compound, space group, system, theory, remark, E_stored (relaxed defect configuration) [eV]
boron nitride, F-43m, "struck N lattice atom, 29.7 eV transferred to an atom coordinated to 4 B, single event, 184 atoms per cell, 0 K, initial momentum along [1 0.08 0.09], 55° off the direction to a bonded atom, N lying 3.6 Å downrange at a lateral offset of 0.5 Å", HSE06 on r2SCAN geometries, not checked against measurements, 15.38